{"formula": "Hf2Co", "sg": "Fd-3m", "case": "r2SCAN structure", "xc": "r²SCAN", "average carrier speed at the Fermi level [×10⁵ m/s]": 1.97}
{"formula": "cubic Ru2NbAl", "sg": "Fm-3m", "case": "r2SCAN-optimized geometry", "xc": "r2SCAN + spin-orbit coupling", "remark": "its Fermi surface is small, so slight doping could change this greatly; it has a gap, or nearly one, in some functional, so may be no metal", "average carrier speed at the Fermi level [×10⁵ m/s]": 3.60}
{"formula": "orthorhombic LuZn3", "sg": "Pnma", "case": "at the r2SCAN equilibrium geometry, lattice constants ordered b < a < c", "xc": "r²SCAN", "average carrier speed at the Fermi level [×10⁵ m/s]": 5.79}
{"formula": "hexagonal NaZn4Sb3", "sg": "P63/mmc", "case": "r2SCAN-optimized geometry", "xc": "LAK", "remark": "its Fermi surface is small, so slight doping could change this greatly; it has a gap, or nearly one, in some functional, so may be no metal", "average carrier speed at the Fermi level [×10⁵ m/s]": 4.31}
{"formula": "orthorhombic NbReSi", "sg": "Ima2", "case": "r²SCAN meta-GGA geometry, axes labelled b, a, c from longest to shortest", "xc": "PBEsol", "average carrier speed at the Fermi level [×10⁵ m/s]": 2.06}
{"formula": "orthorhombic Li2La2Si3", "sg": "Cmcm", "case": "DFT-r2SCAN optimised structure, a0 < c0 < b0", "xc": "r²SCAN", "average carrier speed at the Fermi level [×10⁵ m/s]": 4.24}
{"formula": "orthorhombic SrIrIn2", "sg": "Cmcm", "case": "DFT-r2SCAN optimised structure, a0 < c0 < b0", "xc": "LAK", "average carrier speed at the Fermi level [×10⁵ m/s]": 6.21}
{"formula": "L12 TiPd3", "sg": "Pm-3m", "case": "r2SCAN structure", "xc": "r²SCAN", "average carrier speed at the Fermi level [×10⁵ m/s]": 4.56}
{"formula": "orthorhombic La3Ru8B6", "sg": "Fmmm", "case": "r2SCAN-relaxed structure, a < b < c", "xc": "PBEsol", "average carrier speed at the Fermi level [×10⁵ m/s]": 2.72}
{"formula": "B2 CaCd", "case": "r2SCAN-optimized geometry", "xc": "HSE06", "average carrier speed at the Fermi level [×10⁵ m/s]": 10.4}
{"formula": "NiAs-type lanthanum monoiodide", "case": "r2SCAN-optimized geometry", "xc": "HSE06", "remark": "the structure isn't fully relaxed; without dispersion, so weakly bound layers or chains may lie too far apart", "average carrier speed at the Fermi level [×10⁵ m/s]": 5.88}
{"formula": "monoclinic Hf4CuSi4", "sg": "C2/m", "case": "r2SCAN-optimized geometry with lattice parameters b < c < a", "xc": "r2SCAN + spin-orbit coupling", "average carrier speed at the Fermi level [×10⁵ m/s]": 4.66}
{"formula": "orthorhombic LaAuAl", "sg": "Pnma", "case": "r2SCAN-optimized geometry with lattice parameters b < c < a", "xc": "r2SCAN + spin-orbit coupling", "average carrier speed at the Fermi level [×10⁵ m/s]": 3.09}
{"formula": "Heusler LiPd2Ge", "sg": "Fm-3m", "case": "r2SCAN-optimized geometry", "xc": "PBEsol", "remark": "the lattice has imaginary phonons at 295 K in one or more functionals", "average carrier speed at the Fermi level [×10⁵ m/s]": 7.76}
{"formula": "trigonal CaAl2Ge2", "sg": "P-3m1", "case": "r2SCAN-optimized geometry", "xc": "r²SCAN", "remark": "its Fermi surface is small, so slight doping could change this greatly", "average carrier speed at the Fermi level [×10⁵ m/s]": 3.79}
{"formula": "LaMgAg", "sg": "P-62m", "case": "r2SCAN structure", "xc": "r²SCAN", "average carrier speed at the Fermi level [×10⁵ m/s]": 3.38}
{"formula": "tetragonal Nb4NiSi", "sg": "P4/mcc", "case": "r2SCAN-optimized geometry", "xc": "r²SCAN", "average carrier speed at the Fermi level [×10⁵ m/s]": 2.42}
{"formula": "LaGaBi2", "sg": "P6/mmm", "case": "r2SCAN structure", "xc": "r2SCAN + spin-orbit coupling", "remark": "without dispersion, so weakly bound layers or chains may lie too far apart", "average carrier speed at the Fermi level [×10⁵ m/s]": 5.32}
{"formula": "cubic BaPtP", "sg": "P213", "case": "r2SCAN-optimized geometry", "xc": "LAK", "average carrier speed at the Fermi level [×10⁵ m/s]": 3.12}
{"formula": "rhombohedral Cs4Au7Sn2", "sg": "R-3m", "case": "r2SCAN-optimized geometry", "xc": "LAK", "average carrier speed at the Fermi level [×10⁵ m/s]": 5.44}
{"formula": "eta-AuSn4", "sg": "Ccce", "case": "r²SCAN meta-GGA geometry, axes labelled b, a, c from longest to shortest", "xc": "PBEsol", "average carrier speed at the Fermi level [×10⁵ m/s]": 8.71}
{"formula": "Pd3Pb2Te2", "sg": "Pmmn", "case": "r2SCAN structure, axes a < c < b", "xc": "LAK", "average carrier speed at the Fermi level [×10⁵ m/s]": 6.59}
{"formula": "cubic CrGa4", "sg": "Im-3m", "case": "r2SCAN-optimized geometry", "xc": "PBEsol", "average carrier speed at the Fermi level [×10⁵ m/s]": 4.42}
{"formula": "tetragonal SrOs2P2", "sg": "I4/mmm", "case": "r2SCAN-optimized geometry", "xc": "r2SCAN + spin-orbit coupling", "average carrier speed at the Fermi level [×10⁵ m/s]": 5.34}
{"formula": "hexagonal CaIn2", "sg": "P63/mmc", "case": "r2SCAN-optimized geometry", "xc": "PBEsol", "average carrier speed at the Fermi level [×10⁵ m/s]": 6.19}
{"formula": "CsCl-type ScPd", "case": "r2SCAN-optimized geometry", "xc": "PBEsol", "average carrier speed at the Fermi level [×10⁵ m/s]": 6.80}
{"formula": "rhombohedral Y3Pd4", "sg": "R-3", "case": "r2SCAN-optimized geometry", "xc": "PBEsol", "average carrier speed at the Fermi level [×10⁵ m/s]": 4.25}
{"formula": "L10 PdHg", "case": "r2SCAN-optimized geometry", "xc": "HSE06", "average carrier speed at the Fermi level [×10⁵ m/s]": 13.4}
{"formula": "hexagonal Zr5Al4", "sg": "P63/mcm", "case": "r2SCAN-optimized geometry", "xc": "r²SCAN", "average carrier speed at the Fermi level [×10⁵ m/s]": 3.17}
{"formula": "tetragonal Nb4N3", "case": "r2SCAN-optimized geometry", "xc": "HSE06", "average carrier speed at the Fermi level [×10⁵ m/s]": 7.70}
{"formula": "orthorhombic Cu5As2", "sg": "Ibam", "case": "r²SCAN meta-GGA geometry, axes labelled b, a, c from longest to shortest", "xc": "PBEsol", "average carrier speed at the Fermi level [×10⁵ m/s]": 6.63}
{"formula": "lacunar spinel GaTa4Se8", "case": "r2SCAN-optimized geometry", "xc": "r²SCAN", "average carrier speed at the Fermi level [×10⁵ m/s]": 1.59}